With r2SCAN+rVV10, we obtain for Co_Hf in free-standing monolayer 1T-HfSe₂ (remark: depends on the cell's size; a carrier spreads over the cell; not checked against measurements) a formation energy when neutral (from hcp Co and hcp Hf) of 4.83 eV.